According to r²SCAN, Ge3La2Pd2 in Cmcm, no. 63 has a DOS at EF of 0.44 per eV per atom.
At the r²SCAN level, the 193Ir Mössbauer spectrum of Ir2SnZn in I4/mmm, no. 139 shows a δ(Ir) relative to metallic Ir of -1.21 mm/s.
At the r²SCAN level, Ag6CuS4 in C2, no. 5 shows a Vzz(Cu) of -2.67 ×10²¹ V/m², a (Vxx − Vyy)/Vzz at the Cu site of 0.24, a size of the Cu NMR quadrupolar coupling CQ of 14.2 MHz and a frequency of the uppermost Cu NQR line of 7.18 MHz.
According to r2SCAN shifted to the HSE06 gap, Br2F6NpTl3 in P-3m1, no. 164 has a n(0) of 1.98, an electronic contribution to the dielectric constant of 3.93, a refractive index at 589 nm of 2.06, a Δn (long-wavelength limit) of 0.102, a birefringence at a wavelength of 589 nm of 0.077 and an absorption threshold for vertical transitions at α = 1 μm⁻¹ of 1.41 eV.